Within HSE06, CuInMo2O8 (C2/m, #12) is found to have a computed band gap of 2.54 eV.
Ba3Be2O8Sr3 (R32, #155) (start: r²SCAN) was studied in GW (G₀W₀@r²SCAN), where its computed band gap equals 5.18 eV.
Within HSE06, HNa7O4 (R3m, #160) is found to have a computed band gap of 3.11 eV.
Within HSE06, Ba15V32O77(AsO3)2(SeO3)15 (Pm) is found to have a computed band gap of 1.72 eV.